Computed values

| Formula | Case | Functional | Remark | Conduction band minimum below the vacuum level [eV] |
|---|---|---|---|---|
| SnGeO2 | sheet, -1.2% uniaxial strain along a shortest lattice vector | r2SCAN meta-GGA | - | 2.42 |
| Sn₂S₃Se | sheet | GGA-PBEsol | doubtful | 5.35 |
| lead(II) oxide (PbO) | sheet, +0.5% uniaxial strain along a shortest lattice vector | GGA-PBEsol | - | 2.19 |
| Si₂AsP | sheet, +2% biaxial strain in its plane | GGA-PBE | doubtful | 4.09 |
| MoWS₂Te₂ | sheet | PBE+rVV10L | doubtful | 3.24 |
| CdHgCl₄ | sheet | PBE+D3 | - | 5.06 |
| Zn4Se3Te | sheet | GGA-PBEsol | doubtful | 3.68 |
| molybdenum diselenide (MoSe₂) | sheet | HSE06@PBE | - | 3.32 |
| GeSSe | sheet, on the lattice of PtSSe | GGA-PBE | doubtful | 6.32 |
| cadmium chloride (CdCl₂) | sheet | GGA-PBEsol | - | 3.91 |
| gallium(II) sulfide (GaS) | sheet, -1.5% uniaxial strain in its plane, at right angles to a shortest lattice vector | GGA-PBEsol | - | 3.85 |
| W₃Se₅S | sheet | rSCAN | doubtful | 3.50 |
| boron nitride (BN) | sheet, +1.2% uniaxial strain along a shortest lattice vector | GGA-PBE | - | 1.21 |
| vanadium disulfide (VS₂) | sheet, +3% uniaxial strain in its plane, at right angles to a shortest lattice vector | MS2 | - | 5.92 |
| WS2 | sheet, +0.75% biaxial strain in its plane | DFT-LDA | - | 4.08 |
| bismuth telluride (Bi₂Te₃) | sheet | HSE06 hybrid DFT | - | 4.18 |
| indium monotelluride (InTe) | sheet | DFT-LDA | - | 3.95 |
| WMoO₆ | sheet, +2.4% uniaxial strain along a shortest lattice vector | HSE06@PBE | doubtful | 6.58 |
| WMoS₄ | sheet, -0.75% biaxial strain in its plane | HSE06@PBE | - | 3.63 |
| NiBiSbTe₄ | sheet | MS2 | - | 4.10 |
| W₂MoTe₂SSe₃ | sheet, -0.75% biaxial strain in its plane | GGA-PBEsol | doubtful | 3.57 |
| Bi2Br3I3 | sheet, +1.2% uniaxial strain in its plane, at right angles to a shortest lattice vector | GGA-PBE | doubtful | 4.09 |
| InGaSe₂ | sheet | HSE06@PBE | doubtful | 4.20 |
| SnGeSe₄ | sheet | WC | - | 5.64 |